{"formula": "C18H9F4NO2", "sg": "P-1", "xc": "r²SCAN+rVV10", "atomic volume [Å3/atom]": 10.1}
{"formula": "Hf8Zn2C3N3", "sg": "P-3m1", "xc": "DFT-r2SCAN", "atomic volume [Å3/atom]": 14.0}
{"formula": "Pt4SnGe", "sg": "C2/c", "xc": "DFT-r2SCAN", "atomic volume [Å3/atom]": 17.6}
{"formula": "TiPd4Sn", "sg": "C2/m", "xc": "DFT-r2SCAN", "atomic volume [Å3/atom]": 15.8}
{"formula": "RbTl2UTe4", "sg": "P2/m", "xc": "r²SCAN+rVV10", "atomic volume [Å3/atom]": 37.1}
{"formula": "ZrMnCoSi2", "sg": "I-4m2", "xc": "DFT-r2SCAN", "atomic volume [Å3/atom]": 14.4}
{"formula": "Sc5CoGa4", "sg": "P4/mmm", "xc": "DFT-r2SCAN", "atomic volume [Å3/atom]": 18.1}
{"formula": "Ba2MgFe2B2P4O18", "sg": "P1", "xc": "r²SCAN+U", "atomic volume [Å3/atom]": 12.1}
{"formula": "K2Mn2Si3O9", "sg": "Pc", "xc": "r²SCAN+U", "atomic volume [Å3/atom]": 14.1}
{"formula": "Cs2SrH4", "sg": "I4/mmm", "xc": "r²SCAN+rVV10", "atomic volume [Å3/atom]": 25.5}
{"formula": "TmCrCl6", "sg": "C2", "xc": "r²SCAN+U+rVV10", "atomic volume [Å3/atom]": 25.2}
{"formula": "Ta3Mn8Al", "sg": "P3m1", "xc": "DFT-r2SCAN", "atomic volume [Å3/atom]": 13.7}
{"formula": "YRh4CuSn2", "sg": "R-3m", "xc": "DFT-r2SCAN", "atomic volume [Å3/atom]": 16.4}
{"formula": "K3GdNb2O8", "sg": "P-3m1", "xc": "DFT-r2SCAN", "atomic volume [Å3/atom]": 17.8}
{"formula": "Cs2NaTlI4", "sg": "P2/m", "xc": "r²SCAN+rVV10", "atomic volume [Å3/atom]": 46.2}
{"formula": "PuPtHg", "sg": "Cmcm", "xc": "DFT-r2SCAN", "atomic volume [Å3/atom]": 23.1}